Calculated properties

orthorhombic Ga3AlP2N2 in Amm2 by hybrid DFT (HSE06) (remark: doubtful: it includes the strain energy of another functional's geometry) -> formation energy -0.42 eV/atom
tetragonal Hf2ZrPt in P4/mmm by DFT (r2SCAN) -> e-ph resistivity at 300 K (I ∥ ab) 38.24 uOhm cm, c-axis resistivity due to electron-phonon scattering at 300 K 55.49 uOhm cm, electron mean free path at 300 K 3.257 nm
tetragonal Y2RuZn in P4/mmm by DFT (r2SCAN) (remark: doubtful) -> ⟨v_F⟩ 4.851 10⁵ m/s
monoclinic Cs3NaAu2AsP in Pm by PET-MAD-S 1.6 (machine-learned potential) -> formation energy -0.53 eV/atom